PET-MAD-S 1.6 (machine-learned potential) gives Cs2LiGaH5F (Cm) (remark: doubtful: the cell and its end members may not have kept one structure) an E_mix (ref. Cs2LiGaF6 and Cs2LiGaH6, both P-3m1) of -25.18 meV per atom.